According to GGA-PBEsol, Ag2PdSn in P-6m2, hexagonal has a lowest q = 0 optical phonon frequency ν_opt (minus sign if imaginary) of 38.45 cm-1.
According to GGA-PBEsol, InGa2BAs4 in R3m has a lowest q = 0 optical phonon frequency ν_opt (minus sign if imaginary) of 39.36 cm-1.
According to PET-OMat-S (machine-learned potential), AuPd2Sn4 in R-3m, rhombohedral has a lowest q = 0 optical phonon frequency ν_opt (minus sign if imaginary) of 44.71 cm-1.
At the GGA-PBEsol level, O3PdRa2 in Immm, orthorhombic shows a lowest q = 0 optical phonon frequency ν_opt (minus sign if imaginary) of -49.83 cm-1.
According to PET-OMat-S (machine-learned potential), CaSi2SrZn2 in P-3m1, trigonal has a lowest q = 0 optical phonon frequency ν_opt (minus sign if imaginary) of 91.33 cm-1.
At the PET-MAD-S 1.6 (machine-learned potential) level, Mo2NbV6 in C2/m, monoclinic shows a lowest q = 0 optical phonon frequency ν_opt (minus sign if imaginary) of 100.6 cm-1.
According to GGA-PBEsol, FeNiSi2Zr in I-4m2, tetragonal has a lowest q = 0 optical phonon frequency ν_opt (minus sign if imaginary) of 168.0 cm-1.
At the GGA-PBEsol level, CuInSc in P-62m, hexagonal shows a lowest q = 0 optical phonon frequency ν_opt (minus sign if imaginary) of 90.40 cm-1.
According to PET-MAD-S 1.6 (machine-learned potential), Cs2H6NaSc in Fm-3m, cubic has a lowest q = 0 optical phonon frequency ν_opt (minus sign if imaginary) of 83.34 cm-1.
According to PET-OMAD-S (machine-learned potential), Mo5Ta6W in Immm, orthorhombic has a lowest q = 0 optical phonon frequency ν_opt (minus sign if imaginary) of 107.4 cm-1.
At the GGA-PBEsol level, Ti2Ni2Ga in P4/mbm shows a lowest q = 0 optical phonon frequency ν_opt (minus sign if imaginary) of 115.5 cm-1.
According to r²SCAN, Mn2S4Ti in C2/m, monoclinic (remark: doubtful) has a lowest q = 0 optical phonon frequency ν_opt (minus sign if imaginary) of 95.97 cm-1.